Relaxed structures from a DFT study of an As vacancy near the interface of Al2O3 on cation-terminated In0.5Ga0.5As(001)

They can include metastable forms and reference structures, such as a clean host or a free molecule. Learned potentials proposed many of the starting structures, and made any amorphous part.

A periodic cell (Al58As47Ga28H2In28O98, charge -1), relaxed in r2SCAN:
261
Lattice="11.849 0 0 0 11.7451 0 0.4268 0.5867 31.418" pbc="T T T"
In 6.532 5.628 0.038
In 0.471 0.121 0.07
Ga 9.103 3.137 0.108
O 7.893 10.603 0.128
Ga 2.671 3.311 0.258
In 11.437 6.613 0.284
In 6.149 0.064 0.467
Ga 2.921 9.176 0.874
Ga 8.984 9.281 0.859
As 4.4 4.731 1.544
As 7.666 1.812 1.683
As 10.274 4.709 1.677
As 1.696 1.666 1.843
As 7.551 7.469 1.766
As 1.562 7.473 1.856
As 10.564 10.777 1.902
As 4.446 10.625 2.029
In 5.943 3.266 3.125
In 0.069 3.217 3.156
Ga 3.122 6.072 3.226
Ga 9.044 0.361 3.26
Ga 8.904 6.075 3.273
In 6.022 8.958 3.323
Ga 3.024 0.342 3.424
In 0.103 9.129 3.359
As 1.723 4.608 4.679
As 7.543 4.633 4.736
As 10.334 7.559 4.703
As 7.668 10.527 4.665
As 4.478 1.784 4.76
As 10.34 1.83 4.752
As 4.353 7.584 4.767
As 1.701 10.564 4.848
In 6.054 0.225 6.179
Ga 3.055 3.173 6.242
Ga 8.956 3.223 6.225
In 0.14 6.119 6.161
In 5.983 6.125 6.235
Ga 9.003 9.057 6.176
In 11.924 0.341 6.261
Ga 3.037 9.064 6.276
As 7.623 1.711 7.668
As 4.381 4.655 7.707
As 10.383 4.667 7.653
As 1.677 7.584 7.705
As 7.625 7.612 7.652
As 4.426 10.541 7.681
As 10.362 10.517 7.665
As 1.692 1.751 7.79
Ga 9.007 0.249 9.124
In 6.006 3.17 9.138
Ga 9.032 6.143 9.102
In 6.024 9.075 9.14
Ga 3.028 6.113 9.198
In 11.938 9.063 9.203
Ga 3.035 11.907 9.24
In 11.962 3.302 9.271
As 7.707 4.616 10.528
As 4.379 1.741 10.611
As 10.408 1.662 10.611
As 4.514 7.503 10.585
As 10.342 7.567 10.645
As 7.605 10.56 10.582
As 1.589 4.892 10.815
As 1.777 10.309 10.768
Ga 9.046 3.176 12.033
Ga 3.003 3.257 12.032
In 6.164 6.063 12.034
Ga 8.933 9.05 12.026
In 6.05 0.315 12.056
In 11.992 11.888 12.084
Ga 3.183 8.628 12.354
In 11.929 6.505 12.542
As 4.466 4.661 13.445
As 4.45 10.471 13.374
As 1.674 1.756 13.482
As 7.654 1.796 13.514
As 10.308 10.444 13.507
As 10.363 4.612 13.557
As 7.651 7.569 13.601
Ga 3.215 6.583 14.45
In 11.757 8.571 14.718
Ga 3.029 11.887 14.755
Ga 9.054 0.292 14.92
In 5.934 3.152 15.017
In 6.037 9.17 14.957
In 11.974 3.2 15.081
Ga 8.982 5.986 15.074
As 1.468 10.48 16.031
As 2.001 4.751 16.131
As 4.473 1.387 16.311
As 7.537 10.771 16.344
As 4.462 7.63 16.386
As 10.43 1.58 16.515
As 7.592 4.497 16.539
As 10.362 7.347 16.675
Ga 2.782 9.047 17.445
Ga 3.092 2.92 17.543
Ga 8.793 9.08 17.53
In 6.385 6.449 17.752
In 0.638 5.994 17.928
In 0.51 0.382 17.984
Ga 8.89 2.809 17.983
O 1.489 7.876 18.171
In 6.075 0.38 18.276
O 7.366 8.154 18.381
O 1.607 2.17 18.491
O 7.863 1.487 18.909
O 4.342 3.341 18.896
H 9.637 3.71 19.003
O 2.677 10.019 19.067
O 8.714 10.156 19.161
O 3.43 6.047 19.489
O 4.307 0.697 19.589
O 5.661 10.224 19.636
O 0.725 4.719 19.662
Al 4.618 4.842 19.746
Al 1.163 8.669 19.685
Al 7.172 9.305 19.731
O 6.111 5.835 19.775
O 11.385 9.356 19.816
O 11.672 11.791 19.925
Al 1.163 3.026 19.979
Al 10.17 10.701 20.111
Al 3.954 10.766 20.081
Al 4.379 2.259 20.534
O 11.994 7.185 20.587
Al 8.044 1.501 20.723
O 11.509 2.559 20.781
O 6.299 2.217 20.864
O 2.604 2.984 21.02
Al 3.18 6.837 20.978
O 2.392 8.364 20.952
O 9.616 0.554 21.095
Al 0.524 5.614 21.162
O 7.218 8.244 21.19
O 4.783 4.04 21.341
Al 6.244 6.725 21.335
Al 10.989 8.459 21.399
O 8.597 3.136 21.466
O 9.59 9.695 21.509
Al 11.467 0.888 21.582
O 3.216 10.673 21.793
Al 10.335 3.344 21.892
Al 6.74 3.708 21.87
O 2.179 5.68 21.943
O 7.377 11.941 21.887
O 4.613 6.95 21.992
O 10.999 4.992 22.126
O 4.324 1.272 22.158
O 6.98 5.455 22.333
O 1.278 0.972 22.365
Al 3.104 4.104 22.396
O 9.893 7.457 22.454
Al 8.477 8.618 22.511
O 0.384 9.159 22.506
Al 2.209 9.295 22.455
Al 6.013 1.113 22.566
Al 9.027 11.482 22.768
Al 2.906 12.161 22.794
O 10.906 11.517 23.042
O 11.039 2.404 23.23
O 6.559 2.718 23.323
Al 10.328 6.064 23.428
O 1.638 3.784 23.581
O 2.911 8.131 23.633
O 4.189 4.776 23.672
O 8.54 10.003 23.71
Al 1.06 2.105 23.764
Al 3.835 6.585 23.782
O 7.614 7.707 23.835
Al 11.863 10.304 23.829
O 8.867 1.18 23.912
Al 7.347 5.993 24.01
O 1.839 10.373 24.089
O 9.015 5.196 24.205
O 6.192 0.481 24.347
O 2.823 1.33 24.34
O 11.781 6.391 24.409
Al 7.365 1.791 24.562
Al 1.211 5.13 24.709
O 5.281 6.814 24.757
Al 10.338 1.69 24.856
Al 2.429 9.005 25.098
Al 8.182 8.956 25.114
O 12.116 1.462 25.203
Al 5.073 4.709 25.225
O 6.846 4.813 25.222
O 2.656 5.957 25.243
O 11.049 9.583 25.219
O 6.362 9.558 25.405
O 9.49 7.59 25.557
Al 8.574 4.152 25.69
Al 11.424 7.793 25.692
O 10.263 3.366 25.771
Al 6.095 11.252 25.829
Al 3.721 1.497 25.861
O 4.656 3.065 25.947
Al 5.41 8.168 25.905
O 7.854 2.531 26.035
O 9.771 0.51 26.25
O 1.265 8.331 26.209
O 3.746 8.775 26.229
O 1.054 4.32 26.29
O 4.594 11.834 26.521
O 8.609 9.715 26.705
Al 10.304 10.521 26.687
Al 0.764 1.063 26.814
O 4.559 5.382 26.908
Al 2.644 5.121 27.004
O 11.165 6.58 27.04
O 2.417 1.509 27.104
Al 11.443 3.675 27.077
Al 9.4 6.665 27.052
O 6.591 7.486 27.092
O 12.119 11.191 27.054
O 8.749 5.052 27.241
O 6.967 12.063 27.193
Al 8.483 1.288 27.342
Al 2.621 8.11 27.6
Al 4.881 3.68 27.719
O 11.574 2.076 27.854
O 1.94 6.464 27.975
Al 7.648 8.848 28.042
Al 5.619 6.343 28.137
O 3.124 3.823 28.194
O 10.844 9.46 28.204
Al 5.439 12.121 28.347
Al 12.13 6.217 28.442
O 4.184 7.573 28.418
O 4.933 2.107 28.454
O 8.819 2.674 28.514
O 6.294 4.624 28.468
O 8.885 7.47 28.469
O 6.077 9.718 28.46
Al 12.232 10.428 28.611
Al 3.099 1.967 28.743
Al 8.038 4.228 28.713
O 11.773 4.503 28.677
O 1.978 9.539 28.691
O 9.256 12.058 28.804
O 3.733 11.91 29.136
Al 10.583 1.416 29.215
Al 5.21 8.572 29.446
Al 10.013 8.485 29.46
O 8.461 9.514 29.521
O 11.457 7.191 29.681
O 11.768 11.779 29.717
O 6.198 7.116 29.761
Al 3.043 10.487 29.77
Al 8.094 11.173 29.785
O 6.539 12.046 29.831
O 1.737 2.138 29.906
Al 0.655 3.543 30.017
O 8.341 4.746 30.434
O 10.904 2.683 30.558
O 4.192 9.39 30.596
H 4.133 3.263 30.692
O 1.502 4.652 31.072
O 10.467 8.816 31.184
O 2.155 10.791 31.255

A periodic cell (Al58As47Ga28H2In28O98, charge -1), relaxed in r2SCAN:
261
Lattice="11.849 0 0 0 11.7451 0 0.4268 0.5867 31.418" pbc="T T T"
In 6.538 5.662 0.029
In 0.495 0.127 0.084
Ga 9.104 3.154 0.093
O 7.894 10.617 0.137
Ga 2.684 3.339 0.257
In 11.435 6.644 0.284
In 6.154 0.093 0.465
Ga 2.938 9.199 0.874
Ga 8.994 9.306 0.867
As 4.404 4.78 1.533
As 7.667 1.85 1.671
As 10.273 4.739 1.667
As 1.705 1.703 1.845
As 7.553 7.503 1.763
As 1.559 7.516 1.852
As 10.569 10.816 1.897
As 4.445 10.669 2.024
In 0.079 3.263 3.146
In 5.958 3.324 3.109
Ga 9.056 0.42 3.246
Ga 3.129 6.133 3.207
Ga 8.914 6.12 3.265
In 6.031 9.011 3.311
Ga 3.036 0.397 3.424
In 0.111 9.177 3.358
As 1.721 4.692 4.65
As 7.671 10.597 4.638
As 4.49 1.855 4.744
As 10.343 1.891 4.746
As 7.556 4.686 4.728
As 10.327 7.624 4.699
As 4.36 7.64 4.752
As 1.704 10.626 4.84
In 6.083 0.31 6.157
Ga 3.079 3.295 6.189
Ga 8.977 3.299 6.231
In 0.129 6.178 6.154
In 6.009 6.199 6.215
Ga 8.995 9.145 6.16
In 11.927 0.401 6.25
Ga 3.045 9.13 6.253
As 7.638 7.687 7.639
As 4.443 10.621 7.635
As 7.635 1.794 7.665
As 1.674 1.926 7.695
As 4.416 4.738 7.692
As 10.361 4.77 7.673
As 1.677 7.656 7.679
As 10.351 10.592 7.657
Ga 3.072 0.398 9.041
Ga 9.008 0.334 9.126
In 6.048 9.159 9.106
In 6.053 3.28 9.15
Ga 3.006 6.168 9.153
Ga 9.075 6.302 9.168
In 11.83 9.017 9.172
In 0.13 3.437 9.277
As 1.615 10.676 10.44
As 4.424 1.794 10.562
As 10.393 1.804 10.591
As 7.681 4.777 10.568
As 4.481 7.585 10.574
As 7.641 10.601 10.576
As 1.643 4.979 10.83
As 10.5 7.482 10.795
Ga 3.323 9.435 11.577
In 6.115 0.407 12.031
Ga 3.061 3.304 11.982
Ga 9.107 3.361 12.047
Ga 9.022 9.051 11.965
In 11.94 0.32 12.119
In 6.107 6.154 12.158
In 0.721 6.532 13.057
As 4.446 10.563 13.358
As 1.683 1.871 13.49
As 7.715 1.893 13.491
As 4.509 4.583 13.497
As 10.274 10.545 13.464
As 10.521 4.776 13.585
As 7.722 7.62 13.595
Ga 2.831 5.935 14.704
In 11.768 8.777 14.701
Ga 3.007 11.991 14.746
Ga 8.979 0.298 14.883
In 5.963 9.066 14.892
In 6.001 3.14 15.046
Ga 9.05 6.034 15.106
In 11.906 3.194 15.158
As 1.508 10.549 16.05
As 4.36 7.458 16.218
As 4.489 1.398 16.319
As 7.443 10.732 16.274
As 10.352 1.534 16.517
As 1.821 4.594 16.531
As 7.63 4.53 16.556
As 10.396 7.441 16.665
Ga 2.85 8.996 17.319
Ga 8.746 9.07 17.458
Ga 3.073 2.811 17.649
In 6.303 6.446 17.721
In 0.441 0.379 17.956
Ga 8.869 2.801 18.008
O 1.532 7.931 18.136
In 0.492 6.12 18.246
In 6.084 0.346 18.253
O 7.325 8.137 18.328
O 1.636 1.995 18.613
O 7.841 1.463 18.92
O 4.354 3.271 18.946
H 9.643 3.66 19.042
O 2.783 10.002 19.019
O 8.734 10.11 19.101
O 3.378 5.972 19.491
Al 1.358 8.934 19.547
O 4.343 0.662 19.595
O 0.734 4.564 19.746
Al 7.2 9.249 19.712
O 5.704 10.195 19.651
Al 4.593 4.794 19.762
O 6.067 5.81 19.752
O 11.509 9.29 19.808
O 11.655 11.713 19.908
Al 1.164 2.894 20.057
Al 10.19 10.589 20.087
Al 4.019 10.744 20.094
O 11.823 6.925 20.464
Al 4.393 2.206 20.565
Al 8.027 1.443 20.733
O 11.482 2.451 20.826
O 6.29 2.171 20.9
O 2.295 8.298 20.916
Al 3.117 6.782 20.964
O 9.589 0.453 21.091
O 2.617 2.899 21.081
Al 0.488 5.47 21.218
O 7.218 8.177 21.164
Al 6.216 6.682 21.319
Al 11.031 8.303 21.314
O 4.777 4.001 21.364
O 9.62 9.507 21.394
O 8.586 3.063 21.496
Al 11.45 0.778 21.571
O 3.19 10.6 21.763
Al 10.317 3.248 21.938
Al 6.728 3.663 21.894
O 7.366 11.904 21.921
O 2.15 5.634 21.975
O 4.571 6.907 21.961
O 4.322 1.174 22.174
O 10.987 4.876 22.211
O 6.954 5.418 22.333
O 1.258 0.897 22.372
Al 3.097 4.053 22.419
Al 2.174 9.224 22.436
O 9.915 7.36 22.456
Al 8.516 8.529 22.469
O 0.359 9.022 22.506
Al 6.005 1.069 22.601
Al 9.005 11.473 22.789
Al 2.885 12.081 22.804
O 10.889 11.421 23.001
O 11.025 2.336 23.282
O 6.543 2.681 23.352
Al 10.311 5.993 23.461
O 1.632 3.723 23.599
O 2.9 8.081 23.612
O 8.577 9.941 23.648
O 4.181 4.735 23.683
Al 1.039 2.042 23.771
Al 3.828 6.542 23.768
O 7.622 7.671 23.817
Al 11.827 10.203 23.793
O 8.867 1.138 23.949
Al 7.306 5.967 24.016
O 1.812 10.313 24.046
O 8.977 5.156 24.228
O 2.812 1.26 24.349
O 11.769 6.336 24.433
O 6.195 12.191 24.376
Al 7.361 1.76 24.587
Al 1.205 5.083 24.715
O 5.288 6.796 24.721
Al 10.33 1.677 24.907
Al 8.193 8.927 25.078
Al 2.418 8.959 25.075
O 12.109 1.433 25.231
Al 5.054 4.657 25.233
O 6.817 4.784 25.238
O 2.648 5.924 25.239
O 11.041 9.546 25.224
O 6.37 9.535 25.381
O 9.486 7.559 25.551
Al 8.55 4.136 25.712
Al 11.416 7.752 25.69
O 10.251 3.353 25.806
Al 3.712 1.455 25.868
Al 5.411 8.146 25.873
Al 6.103 11.218 25.857
O 7.85 2.51 26.05
O 4.638 3.028 25.961
O 1.259 8.302 26.2
O 3.742 8.742 26.204
O 9.768 0.496 26.286
O 1.052 4.292 26.307
O 4.598 11.804 26.54
O 8.604 9.698 26.678
Al 10.304 10.499 26.684
Al 0.764 1.038 26.834
O 4.544 5.362 26.902
Al 2.632 5.101 27.009
O 2.417 1.484 27.118
Al 11.441 3.658 27.099
O 11.15 6.564 27.055
Al 9.385 6.654 27.057
O 6.573 7.474 27.08
O 12.12 11.165 27.06
O 6.972 12.043 27.214
O 8.719 5.051 27.252
Al 8.476 1.288 27.377
Al 2.615 8.091 27.589
Al 4.869 3.663 27.732
O 11.576 2.058 27.876
O 1.93 6.449 27.976
Al 7.633 8.849 28.022
Al 5.601 6.338 28.13
O 3.115 3.807 28.206
O 10.828 9.455 28.207
O 4.171 7.563 28.417
O 6.053 9.72 28.429
Al 5.434 12.1 28.355
O 4.931 2.091 28.469
O 8.758 2.68 28.531
O 6.264 4.626 28.486
Al 12.12 6.21 28.454
O 8.868 7.474 28.465
Al 12.229 10.403 28.615
Al 8.007 4.236 28.725
O 11.768 4.495 28.692
O 1.975 9.516 28.691
Al 3.099 1.95 28.752
O 9.262 12.072 28.843
O 3.724 11.898 29.142
Al 10.622 1.378 29.248
Al 5.201 8.574 29.431
Al 9.991 8.487 29.459
O 8.437 9.519 29.508
O 6.198 7.128 29.746
O 11.443 7.194 29.684
O 11.791 11.754 29.73
Al 3.035 10.473 29.767
Al 8.092 11.177 29.797
O 6.528 12.029 29.841
O 1.739 2.131 29.92
Al 0.661 3.542 30.027
O 8.338 4.774 30.435
O 10.911 2.677 30.567
O 4.194 9.388 30.594
H 4.147 3.284 30.697
O 1.509 4.662 31.068
O 10.461 8.839 31.176
O 2.158 10.791 31.256

A periodic cell (Al58As47Ga28H2In28O98, net moment 1 μB), relaxed in r2SCAN:
261
Lattice="11.849 0 0 0 11.7451 0 0.4268 0.5867 31.418" pbc="T T T"
In 6.538 5.642 0.023
In 0.476 0.126 0.06
Ga 9.11 3.149 0.104
O 7.886 10.608 0.133
Ga 2.672 3.331 0.249
In 11.44 6.63 0.281
In 6.148 0.085 0.456
Ga 2.928 9.198 0.866
Ga 8.99 9.296 0.856
As 4.393 4.773 1.529
As 7.658 1.84 1.669
As 10.265 4.738 1.672
As 1.689 1.692 1.834
As 1.554 7.511 1.849
As 7.544 7.494 1.753
As 10.56 10.81 1.891
As 4.435 10.667 2.017
In 0.067 3.254 3.131
In 5.941 3.31 3.095
Ga 9.04 0.405 3.235
Ga 3.118 6.127 3.199
Ga 8.894 6.11 3.258
In 6.017 9 3.29
In 0.1 9.168 3.343
Ga 3.021 0.391 3.41
As 1.703 4.683 4.643
As 7.652 10.583 4.632
As 4.47 1.849 4.738
As 10.323 1.886 4.731
As 7.53 4.676 4.722
As 4.346 7.641 4.746
As 10.311 7.615 4.687
As 1.691 10.617 4.83
In 6.061 0.299 6.139
In 0.104 6.166 6.132
Ga 8.978 9.127 6.139
In 11.908 0.397 6.217
Ga 3.054 3.284 6.176
Ga 8.944 3.279 6.209
In 5.976 6.186 6.199
Ga 3.04 9.136 6.241
As 7.612 7.671 7.624
As 4.431 10.625 7.644
As 10.319 10.601 7.628
As 7.605 1.782 7.66
As 1.657 1.9 7.686
As 4.38 4.729 7.687
As 10.343 4.737 7.653
As 1.663 7.646 7.651
Ga 8.981 0.323 9.113
Ga 3.06 0.403 9.054
In 6.01 3.262 9.131
Ga 2.981 6.174 9.135
Ga 8.992 6.212 9.109
In 11.868 9.082 9.096
In 6.038 9.15 9.094
In 11.939 3.38 9.25
As 1.617 10.671 10.465
As 4.384 1.824 10.594
As 10.357 1.77 10.597
As 7.626 4.744 10.576
As 4.466 7.577 10.552
As 10.35 7.614 10.63
As 7.604 10.612 10.582
As 1.604 4.939 10.785
Ga 3.319 9.406 11.591
In 6.059 0.394 12.04
Ga 3.01 3.322 12.035
Ga 9.015 3.284 12.037
Ga 8.964 9.107 12.009
In 11.913 0.295 12.125
In 6.069 6.161 12.149
In 12.001 6.557 12.489
As 4.426 10.535 13.378
As 1.661 1.847 13.497
As 7.666 1.84 13.519
As 4.387 4.709 13.538
As 10.363 10.438 13.518
As 10.404 4.691 13.552
As 7.704 7.606 13.588
In 11.92 8.578 14.718
Ga 3.002 11.98 14.761
In 6.003 9.093 14.905
Ga 9.031 12.009 14.898
In 5.933 3.179 15.026
Ga 2.968 6.19 14.983
In 11.926 3.232 15.126
Ga 9.025 6.017 15.101
As 1.523 10.509 16.046
As 4.482 1.409 16.32
As 7.474 10.748 16.29
As 4.515 7.549 16.407
As 10.388 1.563 16.497
As 7.63 4.497 16.539
As 1.791 4.664 16.523
As 10.42 7.407 16.649
Ga 2.891 9.037 17.376
Ga 8.801 9.099 17.469
Ga 3.077 2.845 17.639
In 6.45 6.425 17.803
In 0.447 0.389 17.964
Ga 8.889 2.792 18.004
O 1.551 7.965 18.151
In 6.102 0.361 18.271
In 0.5 6.157 18.298
O 7.443 8.133 18.38
O 1.634 2.033 18.585
O 7.863 1.468 18.921
O 4.356 3.296 18.935
H 9.655 3.682 19.018
O 2.796 10.04 19.047
O 8.77 10.158 19.095
O 3.397 5.994 19.497
O 4.366 0.676 19.592
Al 1.373 8.965 19.569
O 5.741 10.21 19.644
Al 7.252 9.274 19.738
O 0.753 4.579 19.756
Al 4.605 4.809 19.771
O 6.097 5.802 19.791
O 11.521 9.306 19.82
O 11.677 11.734 19.917
Al 1.175 2.906 20.056
Al 10.213 10.615 20.107
Al 4.053 10.761 20.117
O 11.825 6.928 20.462
Al 4.406 2.221 20.57
Al 8.043 1.454 20.74
O 11.491 2.468 20.817
O 6.305 2.185 20.894
O 2.306 8.308 20.924
Al 3.131 6.794 20.976
O 9.606 0.465 21.102
O 2.628 2.902 21.076
Al 0.499 5.478 21.234
O 7.225 8.192 21.181
Al 11.037 8.312 21.321
O 4.782 4.003 21.365
Al 6.23 6.696 21.352
O 9.618 9.512 21.39
O 8.6 3.075 21.494
Al 11.459 0.806 21.6
O 3.219 10.602 21.777
Al 10.329 3.259 21.938
Al 6.741 3.672 21.9
O 7.377 11.908 21.916
O 2.161 5.642 21.979
O 4.582 6.915 21.974
O 4.337 1.179 22.168
O 10.996 4.884 22.221
O 1.276 0.901 22.374
Al 3.105 4.057 22.423
O 6.963 5.421 22.351
Al 2.188 9.23 22.45
O 9.927 7.368 22.461
Al 8.526 8.534 22.482
O 0.37 9.028 22.508
Al 6.018 1.072 22.606
Al 9.013 11.478 22.799
Al 2.902 12.086 22.809
O 10.896 11.419 23.008
O 11.041 2.313 23.259
O 6.555 2.682 23.353
Al 10.319 6.003 23.474
O 1.638 3.727 23.598
O 2.909 8.082 23.621
O 4.191 4.735 23.686
O 8.585 9.945 23.656
Al 1.063 2.041 23.779
Al 3.835 6.542 23.783
O 7.63 7.672 23.822
Al 11.837 10.203 23.801
O 8.87 1.149 23.949
Al 7.317 5.968 24.033
O 1.823 10.316 24.05
O 8.987 5.158 24.233
O 2.826 1.269 24.349
O 11.784 6.34 24.435
O 6.202 12.191 24.374
Al 7.363 1.764 24.598
Al 1.216 5.086 24.721
O 5.299 6.79 24.731
Al 10.343 1.669 24.9
Al 8.2 8.926 25.087
Al 2.429 8.964 25.084
O 12.12 1.432 25.23
Al 5.065 4.657 25.238
O 6.831 4.778 25.246
O 2.661 5.923 25.245
O 11.049 9.542 25.228
O 6.377 9.531 25.385
O 9.494 7.553 25.552
Al 8.564 4.13 25.711
Al 11.428 7.753 25.696
O 10.264 3.346 25.788
Al 3.718 1.457 25.873
Al 5.419 8.144 25.884
Al 6.102 11.213 25.852
O 4.649 3.026 25.962
O 7.856 2.508 26.066
O 1.27 8.301 26.204
O 3.752 8.745 26.211
O 1.062 4.291 26.308
O 9.775 12.233 26.276
O 4.598 11.8 26.537
O 8.612 9.691 26.686
Al 10.311 10.494 26.691
Al 0.765 1.038 26.84
O 4.558 5.357 26.909
Al 2.643 5.099 27.016
O 2.42 1.485 27.119
Al 11.446 3.659 27.092
Al 9.397 6.645 27.057
O 11.162 6.562 27.054
O 6.587 7.467 27.084
O 12.122 11.164 27.062
O 6.971 12.039 27.207
O 8.747 5.033 27.256
Al 8.483 1.265 27.367
Al 2.62 8.091 27.595
Al 4.882 3.658 27.733
O 11.576 2.062 27.872
O 1.939 6.447 27.981
Al 7.643 8.834 28.029
Al 5.617 6.328 28.132
O 3.128 3.805 28.209
O 10.834 9.449 28.213
O 4.18 7.559 28.416
O 6.067 9.71 28.439
Al 5.433 12.097 28.351
O 4.937 2.087 28.469
O 8.828 2.658 28.54
O 6.292 4.608 28.479
Al 12.129 6.205 28.454
O 8.878 7.46 28.467
Al 12.224 10.413 28.624
Al 8.036 4.214 28.723
O 11.77 4.492 28.687
O 1.972 9.518 28.692
Al 3.103 1.951 28.752
O 9.25 12.044 28.824
O 3.727 11.897 29.141
Al 10.569 1.415 29.228
Al 5.205 8.566 29.434
Al 10 8.475 29.462
O 8.443 9.497 29.521
O 6.199 7.115 29.75
O 11.447 7.184 29.687
O 11.763 11.773 29.723
Al 3.035 10.471 29.763
Al 8.084 11.156 29.79
O 6.528 12.025 29.835
O 1.744 2.136 29.921
Al 0.657 3.539 30.022
O 8.343 4.753 30.437
O 10.907 2.682 30.574
O 4.193 9.384 30.594
H 4.15 3.281 30.702
O 1.499 4.661 31.07
O 10.467 8.827 31.182
O 2.15 10.79 31.248
